Ac₂CaTe₇ in Cmcm, #63 was studied in r2SCAN+rVV10, where its density equals 6.87 g/cc, its energy above the lowest-energy combination of other phases equals 54 meV atom⁻¹, its cohesive energy equals 4.09 eV per atom and its density of states at the Fermi level equals 0.37 per eV per atom.
BeRb₂SiO₄ in F4̄3m, #216 was studied in LDA, where its density equals 4.37 g/cc.
Within r²SCAN, HfPdBaS₃ in Ama2, #40 is found to have a density of 6.55 g/cc and a cohesive energy of 5.27 eV per atom.
WMg₃O₆ in R3, #146 was studied in r²SCAN, where its density equals 5.58 g/cc, its energy above the lowest-energy combination of other phases equals 20 meV atom⁻¹ and its cohesive energy equals 5.78 eV per atom.
Within r²SCAN, Pt₂Ca in P6₃/mmc, #194 is found to have a solar absorptance α_s (flat surface) of 41 %, a −ε_1/ε_2 at 633 nm of 0.27, a R at 633 nm of 59 % and a light transmittance τ_v of a layer of thickness 10 nm under daylight illumination of 27 %.
ThOS in P4/nmm was studied in r2SCAN+rVV10, where its ε(0) equals 23.7.
AlPtO₂ in R3̄m, #166 was studied in HSE, where its density equals 10.24 g/cc.
Zn₃Cd₂Ir in R3̄m, #166 was studied in r²SCAN, where its total magnetic moment per atom equals 0.00 μB/atom.
SnAg₂Li₂ in R3̄m, #166 was studied in r²SCAN, where its solar absorptance α_s (flat surface) equals 33 %, its −ε_1/ε_2 at 633 nm equals 0.60, its R at 633 nm equals 63 %, its light transmittance τ_v of a layer of thickness 10 nm under daylight illumination equals 37 %, its polarised reflectance contrast ΔR at 633 nm equals 19 points and its ratio of the two largest principal plasma energies (smaller/larger) equals 1.
Within r2SCAN+U+rVV10, averaged at 300 K, MnSrBr₄ in P2/m, #10 is found to have a direction-averaged hole mass of 2.38 m₀.
CdMgCa in Pnma, #62 was studied in r²SCAN, where its V/N equals 27.1 Å3/atom.
Within r²SCAN, Sn₂CoY in Cmcm, #63 is found to have a total magnetic moment per atom of 0.00 μB/atom.
Within r²SCAN, ZrCaGeO₅ in P1̄, #2 is found to have a maximum eigenvalue of the hole effective-mass tensor of 17.35 m₀, a vertical energy spacing from the valence band edge to the next band below of 0.21 eV, a minimum CB to CB+1 separation ΔE_min around the CBM of 0.67 eV and a minimum splitting between the top two valence bands near the VBM of 0.03 eV.
Within r²SCAN, Ru₄LaSb₁₂ in Im3̄, #204 is found to have a total magnetic moment per atom of 0.00 μB/atom.
Ru₂LaSi₂ in I4/mmm, #139 was studied in r2SCAN+rVV10, where its total magnetic moment per atom equals 0.00 μB/atom.
BaGaSiH in P3m1 was studied in r2SCAN+D3, where its density equals 4.81 g/cc.
BaGe in Cmcm, #63 was studied in r²SCAN, where its hyperbolic bandwidth equals 0.00 eV, its CIE 1976 a,b chroma equals 4, its lightness index L* equals 70, its CIELAB a* equals 1, its color coordinate b* equals -4 and its minimum plasma frequency over polarization directions equals 0.84 eV.
Within rev-vdW-DF2, HfGeTe₄ in Cmc2₁, #36 is found to have a ΔH_f of -0.45 eV per atom.
Tl₃SbS₃ in R3m, #160 was studied in r2SCAN+rVV10, where its V/N equals 27.6 Å3/atom.
Within r²SCAN, AlScCO in P3m1, #156 (temperature: 300) is found to have a LTC in the direction of easiest heat flow at 300 K from the phonon Boltzmann equation at the r2SCAN level of 29.94 W/(m·K), a lattice contribution to the thermal conductivity at 300 K (directional average, single isotope per element, r2SCAN + BTE) of 29.31 W/(m·K), a four-phonon scattering rate of heat-carrying phonons normalized to their total rate at 300 K (Boltzmann equation, r2SCAN functional) of 4 % and a phonon mean free path at 50% cumulative lattice thermal conductivity at 300 K (BTE, r2SCAN) of 58.3 nm.
Within the Bethe-Salpeter equation (on r2SCAN's bands), TiBaF₆ in R3̄m, #166 is found to have a S_1 exciton binding energy (BSE) of 3.124 eV, an energy separation from S_1 to the first bright excitonic state of 668 meV, an offset above S_1 of the lowest singlet exciton that is not optically dark of 460 meV, a total oscillator strength per unit volume of the lowest-energy bright exciton of 0.33 per nm³, a lowest bright exciton oscillator strength for optimally polarised light of 0.5 per nm³ and a singlet–triplet exchange splitting of the lowest exciton of 201.4 meV.
Within r²SCAN, Ru3IrAs12 in R-3 is found to have a total magnetic moment per atom of 0.00 μB/atom.
Nb₅KO₁₃ in Pbcm, #57 was studied in r²SCAN, where its vertical energy spacing from the valence band edge to the next band below equals 0.01 eV, its minimum CB to CB+1 separation ΔE_min around the CBM equals 0.00 eV, its minimum splitting between the top two valence bands near the VBM equals 0.00 eV, its abs(E_c↑ − E_c↓) equals 0.00 eV and its energy separation between the VBM and the opposite-spin valence band edge equals 0.00 eV.
Within r²SCAN, CdAgAsO₄ in Fdd2, #43 is found to have a total magnetic moment per atom of 0.00 μB/atom.